- regular C-C bond with added H near the interface of SiO2 on the polar faces of 4H-SiC (model 4), 1.1 Å into the 4H-SiC from interface 1, the Si face, (0001), of 4H-SiC against SiO2: DFT-r2SCAN (remark: one site in one model; the passivant doesn't stay bonded at the defect; not checked against measurements) E<sub>bind</sub> relative to an isolated H atom (Fermi energy at the 4H-SiC VBM, positive for exothermic binding) 2.69 eV
- an O vacancy with added H near the interface of amorphous Al2O3 on amorphous In3GaZn2O8, 2.6 Å into the amorphous In3GaZn2O8 from interface 1: DFT-r2SCAN (remark: one site in one model; the defect moves or rebonds away from this site; a lower structure may be missing; the passivant doesn't stay bonded at the defect; includes a wider rearrangement of the stack; its depth differs with its charge; not checked against measurements) H binding energy with E<sub>F</sub> at the valence band edge of a-In<sub>3</sub>GaZn<sub>2</sub>O<sub>8</sub> (free-atom reference, positive = bound) 4.84 eV, dissociation energy for release of a free H atom, E<sub>F</sub> at midgap of a-In<sub>3</sub>GaZn<sub>2</sub>O<sub>8</sub> 4.25 eV, detachment energy of hydrogen as a free atom when the Fermi level lies at the conduction band edge of amorphous In<sub>3</sub>GaZn<sub>2</sub>O<sub>8</sub> 3.66 eV
- H added to a Ga vacancy near the interface of amorphous Al<sub>2</sub>O<sub>3</sub> on amorphous InGa<sub>3</sub>Zn<sub>2</sub>O<sub>8</sub>, 2.2 Å into the amorphous InGa3Zn2O8 from interface 1: HISS (remark: one site in one model; includes a wider rearrangement of the stack; the defect moves or rebonds away from this site; not checked against measurements) binding energy with respect to atomic H (positive = exothermic binding), q = -1 → -1 4.05 eV
- Fe on In's site with added H near the interface of amorphous Al2O3 on bixbyite In2O3(001), 3.7 Å into the bixbyite In2O3 from interface 1: HISS (remark: one site in one model; not checked against measurements) binding energy with respect to atomic H (positive = exothermic binding), q = +1 → +1 5.13 eV, binding energy with respect to atomic H (positive = exothermic binding), q = 0 → 0 2.78 eV, binding energy relative to an isolated H atom (positive when bound) with the Fermi level at the valence band maximum of bixbyite In<sub>2</sub>O<sub>3</sub> 5.13 eV, H binding energy E<sub>b</sub> (free-atom reference, positive if bound, E<sub>F</sub> at bixbyite In<sub>2</sub>O<sub>3</sub> midgap) 3.94 eV, binding energy relative to an isolated H atom with the Fermi level at the conduction band minimum of bixbyite In<sub>2</sub>O<sub>3</sub> (positive = bound) 2.78 eV
- an O vacancy with added H near the interface of amorphous Al2O3 on amorphous InGaZnO4, 1.4 Å into the amorphous Al2O3 from interface 2: DFT-r2SCAN (remark: one site in one model; not checked against measurements) binding energy with respect to atomic H (positive = exothermic binding), q = +1 → +1 4.08 eV
- O vacancy with added H near the Si<sub>4</sub>O<sub>5</sub>N<sub>2</sub>/Si(001) interface, 0.3 Å into the amorphous Si4O5N2 from interface 1: DFT-r2SCAN (remark: one site in one model; not checked against measurements) binding energy with respect to atomic H (positive = exothermic binding), q = 0 → 0 1.91 eV, hydrogen binding energy referenced to the free atom for a Fermi level at the silicon valence band edge (positive when bound) 2.41 eV, H binding energy with respect to the isolated atom, Fermi energy at the centre of the Si band gap (positive if binding is favourable) 2.03 eV
- O vacancy with added H near the amorphous HfO<sub>2</sub>/amorphous InGaZnO<sub>4</sub> interface, 2.4 Å into the amorphous InGaZnO4 from interface 1: DFT-HSE06 (remark: one site in one model; includes a wider rearrangement of the stack; a lower structure may be missing; the passivant doesn't stay bonded at the defect; its depth differs with its charge; not checked against measurements) H binding energy with E<sub>F</sub> at the valence band edge of a-InGaZnO<sub>4</sub> (free-atom reference, positive = bound) 5.80 eV, dissociation energy for release of a free H atom, E<sub>F</sub> at midgap of a-InGaZnO<sub>4</sub> 4.48 eV, detachment energy of hydrogen as a free atom when the Fermi level lies at the conduction band edge of amorphous InGaZnO<sub>4</sub> 3.17 eV
- C on O's site with added H near the interface of amorphous SiO2 on amorphous InGaZnO4 (model 2), 1.7 Å into the amorphous SiO2 from interface 1: DFT-HSE06 (remark: one site in one model; the passivant doesn't stay bonded at the defect; its depth differs with its charge; not checked against measurements) binding energy with respect to atomic H (positive = exothermic binding), q = +2 → +2 3.29 eV
- O vacancy with added H near the amorphous Al<sub>2</sub>O<sub>3</sub>/amorphous InGaZn<sub>4</sub>O<sub>7</sub> interface, 0.2 Å into the amorphous InGaZn4O7 from interface 2: DFT-HSE06 (remark: one site in one model; the passivant doesn't stay bonded at the defect; includes a wider rearrangement of the stack; not checked against measurements) binding energy with respect to atomic H (positive = exothermic binding), q = +1 → +1 3.40 eV, detachment energy of hydrogen as a free atom when the Fermi level lies at the conduction band edge of amorphous InGaZn<sub>4</sub>O<sub>7</sub> 3.03 eV
- Cl on S's site with added H near the interface of amorphous HfO2 on monolayer MoS2, 1.3 Å into the monolayer MoS2 from interface 1: HISS (remark: one site in one model; not checked against measurements) binding energy with respect to atomic H (positive = exothermic binding), q = +1 → +1 3.49 eV, binding energy (positive if bound) relative to a free H atom (Fermi level at the VBM of monolayer MoS2) 4.90 eV, binding energy (positive if bound) relative to a free H atom (Fermi level at mid-gap of monolayer MoS2) 3.83 eV
- an O dangling bond (backed by one Si) with added H near the interface of SiO2 on Si(001) (model 2), 3.8 Å into the amorphous SiO2 from interface 2: DFT-HSE06 (remark: one site in one model; a lower structure may be missing; this method missed its lab check) binding energy with respect to atomic H (positive = exothermic binding), q = 0 → 0 5.42 eV
- In-site Sn with added H close to the a-HfO<sub>2</sub>/a-In<sub>2</sub>O<sub>3</sub> interface, 0.3 Å into the amorphous In2O3 from interface 1: HISS (remark: one site in one model; not checked against measurements) binding energy with respect to atomic H (positive = exothermic binding), q = +1 → +1 1.47 eV
- N dangling bond (backed by three Ga) with added H near the interface of SiO2 on GaN(1-100), 1.0 Å into the GaN from interface 1: HISS (remark: one site in one model; a lower structure may be missing; not checked against measurements) binding energy with respect to atomic H (positive = exothermic binding), q = 0 → 0 4.98 eV, binding energy with respect to free atomic hydrogen (positive if favorable) for a Fermi level at the GaN valence band edge 4.98 eV, binding energy relative to an isolated H atom with the Fermi level at midgap of GaN (positive = bound) 4.85 eV, energy cost of removing the bound H as a free atom with E<sub>F</sub> at the conduction band edge of GaN 2.83 eV
- O vacancy with added H near the amorphous HfO<sub>2</sub>/amorphous InGa<sub>3</sub>Zn<sub>2</sub>O<sub>8</sub> interface, 0.7 Å into the amorphous InGa3Zn2O8 from interface 1: DFT-HSE06 (remark: one site in one model; a nearby site is lower; a lower state of another sort isn't counted; a lower structure may be missing; the passivant doesn't stay bonded at the defect; not checked against measurements) binding energy with respect to atomic H (positive = exothermic binding), q = +2 → +2 1.55 eV
- O vacancy with added H near the amorphous HfO<sub>2</sub>/amorphous In<sub>3</sub>GaZn<sub>2</sub>O<sub>8</sub> interface, 1.2 Å into the amorphous In3GaZn2O8 from interface 1: HISS (remark: one site in one model; the defect moves or rebonds away from this site; a lower structure may be missing; the passivant doesn't stay bonded at the defect; not checked against measurements) binding energy with respect to atomic H (positive = exothermic binding), q = +2 → +2 2.00 eV, dissociation energy for release of a free H atom, E<sub>F</sub> at midgap of a-In<sub>3</sub>GaZn<sub>2</sub>O<sub>8</sub> 2.00 eV
- an N dangling bond (backed by two Ga and one Al) with added H near the interface of SiO2 on the polar faces of Al0.25Ga0.75N, 1.1 Å into the Al0.25Ga0.75N from interface 2, the N face, (000-1), of Al0.25Ga0.75N against SiO2: HISS (remark: one site in one model; a lower structure may be missing; not checked against measurements) binding energy with respect to atomic H (positive = exothermic binding), q = 0 → 0 4.99 eV, binding energy with respect to free atomic hydrogen (positive if favorable) for a Fermi level at the Al<sub>0.25</sub>Ga<sub>0.75</sub>N valence band edge 4.99 eV, binding energy relative to an isolated H atom with the Fermi level at midgap of Al<sub>0.25</sub>Ga<sub>0.75</sub>N (positive = bound) 4.90 eV, energy cost of removing the bound H as a free atom with E<sub>F</sub> at the conduction band edge of Al<sub>0.25</sub>Ga<sub>0.75</sub>N 2.60 eV